Crystal & System & Theory & Remark & Result \\
\hline
fluorinated (1̄11) facet of m-HfO₂ carrying 18.3 F per square nanometre & ligand transfer F* + SiHCl(CH3)2 → H* + SiFCl(CH3)2, which hands H to a top Hf atom (originally bonded to 5 F and 3 O), 1.31 nm² surface cell & rev-vdW-DF2//r²SCAN+rVV10 & not checked against measurements; the product has a lower form; the starting site has a lower form; the surface is metastable, as it has a lower form & reaction energy ΔE = E(separated products) − E(separated reactants) 0.78 eV; E_des of the gaseous product 0.41 eV \\
reaction HMe-amd* → Me-amd* + H* on Ni/Si-terminated NiSi(010) (axes b < a < c) & HMe-amd: N,N'-dimethylacetamidine, Me-amd: N,N'-dimethylacetamidinate & optB88-vdW//rev-vdW-DF2 & not checked against measurements & ΔEr (each adsorbed species calculated separately) -0.51 eV \\
the reaction HCOOH* → CHOH* + O* on Ru(0001) precovered with 1.3 (Cp) per nm² & 1.59 nm² cell & rev-vdW-DF2 & not checked against measurements; an adsorbed state may be short-lived & ΔEr (each adsorbed species calculated separately) -0.59 eV \\
the reaction Hf(NH2)F3* → HfF3* + NH2* on Hf/N-terminated HfN(100) & - & rev-vdW-DF2 & this method puts whole depositions too far uphill & ΔEr (each adsorbed species calculated separately) 0.93 eV \\
reaction Sc(MeCp)* → Sc(cyclo[C(CH2)CHCHCHCH])* + H* on Sc/Si-terminated ScSi(010) (axes c < a < b) & - & rev-vdW-DF2 & this method puts whole depositions too far uphill & ΔEr (each adsorbed species calculated separately) -0.34 eV \\
SiCl₂N(CH₃)₂(ads) → SiClN(CH₃)₂(ads) + Cl(ads) on Ti₅Si₃(0001) with mixed Si/Ti termination & - & optB88-vdW//rev-vdW-DF2 & not checked against measurements; the program warned about an electronic state & ΔEr (each adsorbed species calculated separately) -1.32 eV \\
MoOI₄* → MoOI₃* + I* on the Mo/Si-terminated (110) surface of tetragonal MoSi₂ & - & r²SCAN+rVV10//rev-vdW-DF2 & this method puts whole depositions too far uphill & ΔEr (each adsorbed species calculated separately) -0.49 eV \\
the reaction CH3CH(CH3)N* → CH3CH(CH2)N* + H* on Co/Si-terminated CoSi2(110) & - & rev-vdW-DF2 & not checked against measurements & ΔEr (each adsorbed species calculated separately) 0.39 eV \\
anatase TiO₂(001) ALD starting surface with 4.7 terminal hydroxyls (OH) per nm² & reaction O-H* + SiH2(NEt2)2 → O-SiH2(NEt2)* + HNEt2 (first ligand exchange), 1.28 nm² surface cell & r²SCAN+rVV10 & not checked against measurements & net reaction energy including product desorption, from separated reactants to separated products -1.09 eV; pre-desorption reaction energy, from separated reactants to adsorbed products -1.55 eV; product desorption energy 0.46 eV \\
dmap (1-dimethylamino-2-propoxide) elimination step Al(dmap)(CH₃)* → Al(CH₃)* + dmap* on Al-terminated Ni₂Al₃(101̄1) & dmap: 1-dimethylamino-2-propoxide & RPBE//rev-vdW-DF2 & this method puts whole depositions too far uphill & ΔEr (each adsorbed species calculated separately) -0.26 eV \\
the reaction hfac* → CF3C(O)CC(CF3)O* + H* on Ir(100) & hfac: hexafluoroacetylacetonate & RPBE//rev-vdW-DF2 & not checked against measurements & ΔEr (each adsorbed species calculated separately) -0.03 eV \\
Ge(100)-(2×1), with one H on each dimer atom & etch step (*Ge)2(*GeH)Ge(OCH3) + HCl(g) → (*Ge)2GeCl(OCH3) + *GeH2 (HCl breaking the Ge-Ge dimer bond), 1.28 nm² cell & HSE06-D3(BJ)//r²SCAN+rVV10 & not checked against measurements & reaction energy from separated reactants to product -0.67 eV \\
the reaction C2H5* → CH3CH* + H* on Al/Ru-terminated RuAl(110) & - & RPBE//rev-vdW-DF2 & not checked against measurements & ΔEr (each adsorbed species calculated separately) -0.25 eV \\
amorphous Y2Si2O7 & reaction Si-O + HF → Si-F + H-O of one molecule with one Si-O bond, at one 1.64 Å bond picked as typical, with the attacked Si bonded to 4 O, and the leaving O to 2 Si at an angle of 134° to the bond & r²SCAN on r²SCAN+rVV10 geometries & the same calculation in r2SCAN+rVV10 missed its lab check on reaction energies; a learned potential made the glass; the search is unsure in glasses with a metal & product-state energy with the free molecule plus empty glass as the zero of energy (negative = more stable) 0.71 eV \\
Langmuir–Hinshelwood step Si₂H₆* + I* → SiH₃SiH₂* + HI* on the (110) surface of Mo precovered with 5.3 I per nm² & surface cell area 1.12 nm² & optB88-vdW//rev-vdW-DF2 & not checked against measurements; an adsorbed state may be short-lived; only a state on top of the layer, and a chemisorbed one may have been missed; it may split as it lands; the layer rearranges into a higher form than its reference, and a lower one may exist; an adsorbate has partly split & ΔEr (each adsorbed species calculated separately) 0.07 eV \\
surface reaction H₂O₂(ads) → 2 OH(ads) on Rh(111) with CH₂CHCH₂ preadsorbed at a coverage of 3.0 nm⁻² & surface cell area 1.01 nm² & RPBE//rev-vdW-DF2 & not checked against measurements & ΔEr (each adsorbed species calculated separately) -2.18 eV \\
SiFCH₃* → SiCH₃* + F* on Si-terminated HfSi(210) (b < c < a) & - & rev-vdW-DF2 & not checked against measurements & ΔEr (each adsorbed species calculated separately) 0.09 eV \\
the reaction Ta(NH2)I4* → TaI4* + NH2* on N-terminated ε-TaN(10-11) & - & r²SCAN+rVV10//rev-vdW-DF2 & this method puts whole depositions too far uphill & ΔEr (each adsorbed species calculated separately) -0.55 eV \\
elementary step CH₃CH₂CH₂* → CH₃CHCH₂* + H* on the Al/Cu-terminated θ-CuAl₂(101) surface & - & optB88-vdW//rev-vdW-DF2 & not checked against measurements & ΔEr (each adsorbed species calculated separately) 0.66 eV \\
the reaction SiH2Cl2* → SiH2Cl* + Cl* on Co/Si-terminated CoSi(100) precovered with 0.6 iPr-dad per nm² & 1.56 nm² cell, iPr-dad: 1,4-diisopropyl-1,4-diazabutadiene & r²SCAN+rVV10//rev-vdW-DF2 & not checked against measurements; the energy of spin polarization is rev-vdW-DF2's; an adsorbed state may be short-lived; the slab's lower magnetic state isn't used & ΔEr (each adsorbed species calculated separately) -0.36 eV \\
reaction Zr(N(CH3)2)3(Cp)* + H* → Zr(N(CH3)2)2(Cp)* + HN(CH3)2* on Al-terminated D023-ZrAl3(110) & - & RPBE//rev-vdW-DF2 & this method puts whole depositions too far uphill & ΔEr (each adsorbed species calculated separately) -1.48 eV \\
amorphous SiBCN with 8% H (modelled as Si28B24N54C8H10) & reaction B-N + CH3OH → B-OCH3 + H-N of one molecule with one B-N bond, at one 1.46 Å bond picked for a low transition state, with the attacked B bonded to 2 N and 1 C, and the leaving N to 1 B and 2 Si at angles of 109° and 114° to the bond & PBE0-D3(BJ) on r²SCAN+rVV10 geometries & the same calculation in r2SCAN+rVV10 missed its lab check on reaction energies; the glass is a bond-switching model; this glass's gap and easiest reactions may be those of defects; the attacked bond doesn't fully break & product-state energy with the free molecule plus empty glass as the zero of energy (negative = more stable) -0.96 eV \\
amorphous SiO2 of ordinary density, built by bond switching & reaction Si-O + H2 → Si-H + H-O of one molecule with one Si-O bond, at one 1.61 Å bond picked as typical, with the attacked Si bonded to 4 O, and the leaving O to 2 Si at an angle of 146° to the bond & r²SCAN+rVV10 & this method missed its lab check on reaction energies; the glass is a bond-switching model & product-state energy with the free molecule plus empty glass as the zero of energy (negative = more stable) 1.57 eV \\
diamond(111), with one H on each top C atom & etch step (*C)2CH2 + H(g) → (*C)CH3 + *C• (H• breaking the C-C back bond; once the site has reacted with 1 H2), 0.88 nm² cell & r²SCAN+rVV10 & not checked against measurements; its electronic state is in doubt & reaction energy from the separated reactants to the product -1.49 eV \\
fluorinated wurtzite ZnO(101̄0) with 11.9 F/nm² & ligand transfer F* + Zn(C2H5)2 → C2H5* + ZnF(C2H5), which hands C2H5 to a top Zn atom (originally bonded to 4 F and 1 O), 1.34 nm² surface cell & rev-vdW-DF2//r²SCAN+rVV10 & not checked against measurements; other bonds change too; the surface is metastable, as it has a lower form & energy of the separated products relative to the most strongly bound state found 1.25 eV \\
β-Si₃N₄(0001) terminated with 6.0 NH₂ and 6.0 NH groups per nm² & reaction N-H* + N-Zr(NMe2)3* → (N)2Zr(NMe2)2* + HNMe2 (later ligand exchange; following N-H* + Zr(NMe2)4 → N-Zr(NMe2)3* + HNMe2; the grafted Zr is bonded to one NH and one NH2 of the surface), 1.50 nm² supercell & r²SCAN+rVV10 & not checked against measurements; may be largely strain & energy of the separated products relative to the initial state 0.73 eV; reaction energy to the adsorbed products, before desorption -0.01 eV; gaseous product desorption energy 0.74 eV \\
otherwise clean AlAs(110) & reaction Ga(C2H5)2* → GaC2H5* + H* + C2H4(g) (β-hydride elimination; the group's β H atom goes to a surface Al atom that is three or more bonds from its site) at two bonded surface atoms (Al-H and As-Ga(C2H5)2), 1.36 nm² cell & r²SCAN+rVV10 & not checked against measurements & E_rxn to fully separated products 1.36 eV; reaction energy to the adsorbed products, before desorption 0.72 eV; product desorption energy 0.64 eV \\
the reaction CH3F* → CH3* + F* on Pt(111) & - & r²SCAN+rVV10//rev-vdW-DF2 & not checked against measurements & ΔEr (each adsorbed species calculated separately) -0.12 eV \\
non-crystalline SiO₂ with 1 mol of OH per 6 mol of Si (simulation cell Si₃₆O₇₅H₆) & reaction Si-O + CH3OH → Si-OCH3 + H-O of one molecule with one Si-O bond, representative scissile bond of 1.62 Å, attacked Si center 4-fold coordinated by O, departing O 2-fold by Si with a bond angle of 128° & rev-vdW-DF2 on r²SCAN+rVV10 geometries & the same calculation in r2SCAN+rVV10 missed its lab check on reaction energies; the glass is a bond-switching model & product-state energy with the free molecule plus empty glass as the zero of energy (negative = more stable) 0.64 eV \\
hydrogenated amorphous silicon carbide (SiC:H) with 42% H (modelled as Si40C44H60) & reaction Si-CH3 + HBr → Si-Br + CH4 of one molecule with one Si-CH3 bond, at one 1.86 Å bond picked as typical, with the attacked Si bonded to 4 C, and the leaving C to 3 H and 1 Si at angles of 107°, 113° and 114° to the bond & r²SCAN+rVV10 & this method missed its lab check on reaction energies; the glass is a bond-switching model & energy of reaction (referenced to the free gas and pristine glass, with the byproduct desorbed to the gas phase, negative when favorable) -1.19 eV \\
In₂O₃ (amorphous) & reaction In-O + H2 → In-H + H-O of one molecule with one In-O bond, single site chosen for a low-energy product: bond length 2.05 Å, In under attack bound to 5 O, departing O bound to 3 In with angles of 100° and 141° to that bond & r²SCAN+rVV10 & this method missed its lab check on reaction energies; a learned potential made the glass; other bonds change too; the search is unsure in glasses with a metal; reducing the cations instead may be far more favourable; the attacked bond doesn't fully break & product-state energy with the free molecule plus empty glass as the zero of energy (negative = more stable) -0.44 eV \\
hydrogenated silicon-rich silicon nitride (SRN, a-SiN:H, H atomic fraction 13%) represented by Si₅₂N₅₆H₁₆ & reaction Si-H + NH3 → Si-NH2 + H2 of one molecule with one Si-H bond, scissile bond 1.48 Å, one site picked for a low-lying TS, Si reaction center bound to 1 H and 3 N, departing H bound to 1 Si & r²SCAN on r²SCAN+rVV10 geometries & the same calculation in r2SCAN+rVV10 missed its lab check on reaction energies; the glass is a bond-switching model & energy of reaction (referenced to the free gas and pristine glass, with the byproduct desorbed to the gas phase, negative when favorable) -0.48 eV \\